Calculated properties

compound  case  functional  remark  transition level above valence band of 4H-SiC (+1/0) [eV]  transition level below conduction band of 4H-SiC (+1/0) [eV]  transition level above valence band of amorphous SiO2 (+1/0) [eV]  transition level below conduction band of amorphous SiO2 (+1/0) [eV]  transition level above valence band of 4H-SiC (0/-1) [eV]  transition level below conduction band of 4H-SiC (0/-1) [eV]
interstitial H near the interface of SiO2 on 4H-SiC(1-100)  1.8 Å into the amorphous SiO2 from interface 2, bonded to 1 O at charge +1, bonded to 1 O at charge -1  HSE06  one site in one model; involves a charge that breaks a bond of the interface's own; the H stays a proton, with its electrons on the stack's own atoms; this method missed its lab check  0.93  2.20  3.38  4.09  1.50  1.63